## Al₂Au₂LaZn (space group C2/m, No. 12), Ni-for-Au substitution, substituted fraction x = 1/8
r2SCAN results
density of states within about 0.4 eV of the Fermi level: 0.468 states/eV per atom

## TlHClBr (space group Cm), (010) surface, 12.5 Å film
PBEsol results
distance between the film's outermost nuclei: 10.71 Å
shortest distance between two atoms: 1.376 Å